[DFT (r2SCAN)] Zr in hcp Ru at the symmetric tilt grain boundary with boundary plane (11-24) and rotation axis [1-100], Ru substitutional site, 1.8 Å off the boundary plane, 1 solute/0.65 nm² (remark: this method missed its lab check): segregation energy from a substitutional site in bulk Ru (negative if bound) = -1.02 eV